## IrBe [#221]
GGA-PBE results
modulus of rigidity: 134.2 GPa
Young's modulus of elasticity: 343 GPa